[ωB97M-V//r2SCAN+rVV10] SiOCH model surface of methylated a-SiO₂ (2.8 Si-CH₃/nm², 1.4 OH/nm²), tricarbonyl(1,3-cyclohexadiene)ruthenium adsorbed on a full inhibitor layer of butylphosphonic acid (bound by BuPO3H2 + OH* → PC4H10O3* + H2O; 0.7 per nm²), 1.45 nm² supercell (remark: not checked against measurements; one patch of a glass that a learned potential made; the slab may have a lower form): molecular adsorption energy (negative if bound) = -0.75 eV